Simulation summary

When a neutral Ca vacancy in Ca2AgIn5 (I4/mmm) (32-atom cell, from the pure elements) is calculated with DFT-HSE06 (remark: doubtful: it includes the strain energy of another functional's geometry), the defect formation enthalpy ΔHf is 1.72 eV.
When a neutral O interstitial in HfTa5Mo6 (Immm) (24-atom cell, from the pure elements) is calculated with DFT-PBEsol, the defect formation enthalpy ΔHf is -2.84 eV.
We ran PBEsol+D3(BJ) on a neutral Zn vacancy (site 2 of 2) in MgZn2S3 (P63mc) (36-atom cell, from the pure elements) (remark: doubtful: it includes the strain energy of another functional's geometry) and found that its defect formation enthalpy ΔHf is 4.61 eV.
We ran DFT-r2SCAN on a neutral Ba vacancy (9-fold site) in Ba3ClInSe4 (I4/mcm) (36-atom supercell, elemental reference states) and found that its defect formation enthalpy ΔHf is 6.91 eV.
When a neutral Se vacancy (site 2 of 4) in S2Se2VW (P1) (24-atom supercell, elemental reference states) is calculated with PET-OMAD-S (machine-learned potential) (remark: doubtful: it includes the strain energy of another functional's geometry), the defect formation enthalpy ΔHf is 3.11 eV.
We ran optPBE-vdW on a neutral Ti vacancy in HfMoNiTi (P4mm) (32-atom supercell, elemental reference states) (remark: doubtful: it includes the strain energy of another functional's geometry) and found that its defect formation enthalpy ΔHf is 2.93 eV.
When a neutral Hf vacancy (8-fold site) in a sheet of Hf3Se2 (hafnium-rich, 20 atoms/cell) is calculated with N12, the defect formation enthalpy ΔHf is 2.20 eV.
When neutral interstitial H in BeF3Rb (P2_12_12_1) (40-atom supercell, elemental reference states) is calculated with SevenNet-l3i5 (machine-learned potential), the defect formation enthalpy ΔHf is 2.45 eV.
When a neutral Ta vacancy in MoTaW2 (Imm2) (36-atom supercell, elemental reference states) is calculated with DFT-PBEsol, the defect formation enthalpy ΔHf is 4.81 eV.
When neutral antisite Hf on the Ta sublattice in ordered Hf0.5Zr0.5Ta2 (F-43m) (24-atom supercell, elemental reference states) is calculated with BEEF-vdW (remark: doubtful: it includes the strain energy of another functional's geometry), the defect formation enthalpy ΔHf is 0.63 eV.
We ran DFT-PBEsol on a neutral Na vacancy in Mg2NaP2Rb (P4mm) (24-atom supercell, elemental reference states) and found that its defect formation enthalpy ΔHf is 1.62 eV.
We ran SG4 on neutral antisite Ga on the Mg sublattice (next to 12 Mg) in GaMg14Sn (P-6m2) (32-atom supercell, elemental reference states) (remark: doubtful: it includes the strain energy of another functional's geometry) and found that its defect formation enthalpy ΔHf is -0.39 eV.
When a neutral Co-on-Ge antisite in SrCo2GeN (Cmcm) (30-atom cell, from the pure elements) is calculated with r2SCAN+rVV10 (remark: doubtful: it includes the strain energy of another functional's geometry), the defect formation enthalpy ΔHf is 0.84 eV.
We ran DFT-HSE06 on neutral antisite Co on the Ni sublattice (site 3 of 3) in CoNi7 (P-6m2) (nickel-rich, 24 atoms/cell) (remark: doubtful: it includes the strain energy of another functional's geometry) and found that its defect formation enthalpy ΔHf is -2.40 eV.
We ran DFT (LDA) on a neutral O vacancy (site 1 of 4) in MgO7Zn6 (Imm2) (28-atom supercell, elemental reference states) (remark: doubtful: it includes the strain energy of another functional's geometry) and found that its defect formation enthalpy ΔHf is 5.13 eV.
We ran DFT-r2SCAN on neutral antisite Ga on the Te sublattice in CuGa2Te4 (I-42m) (35-atom supercell, elemental reference states) and found that its defect formation enthalpy ΔHf is 1.08 eV.
We ran r2SCAN+D3(BJ)+SOC on a neutral I vacancy in ordered ZrI0.5Br2.5 (Amm2) (32-atom supercell, elemental reference states) (remark: doubtful: it includes the strain energy of another functional's geometry) and found that its defect formation enthalpy ΔHf is 3.65 eV.
When a neutral S vacancy (site 2 of 3) in Zn6S3Se2Te (P3m1) (36-atom cell, from the pure elements) is calculated with MACE-MPA-0 (machine-learned potential), the defect formation enthalpy ΔHf is 3.61 eV.
When neutral antisite Mg on the Gd sublattice in GdMg3 (Fm-3m) (magnesium-rich, 32 atoms/cell) is calculated with DFT-PBEsol (remark: not the ground state), the defect formation enthalpy ΔHf is 0.21 eV.
We ran DFT-PBEsol on a neutral Ag vacancy (site 1 of 2) in Ag3Pt13 (P-6m2) (platinum-rich, 48 atoms/cell) and found that its defect formation enthalpy ΔHf is 1.33 eV.
When a neutral Sn vacancy in BaO3Sn2 (Pnna) (24-atom supercell, elemental reference states) is calculated with DFT-r2SCAN, the defect formation enthalpy ΔHf is 3.00 eV.
We ran DFT-HSE06 on a neutral Ti vacancy (site 1 of 3) in Hf5Ti3C8 (P1) (48-atom cell, from the pure elements) (remark: doubtful: it includes the strain energy of another functional's geometry) and found that its defect formation enthalpy ΔHf is 10.65 eV.
We ran DFT-PBEsol on a neutral Mn vacancy (next to 6 Co and 2 Ni) in Co5Mn6Ni (Immm) (24-atom supercell, elemental reference states) and found that its defect formation enthalpy ΔHf is 2.19 eV.
When a neutral As vacancy (site 5 of 7) in As7Ga2In6Sb (Cm) (48-atom supercell, elemental reference states) is calculated with PET-OMat-S+D3(BJ) (machine-learned potential), the defect formation enthalpy ΔHf is 2.03 eV.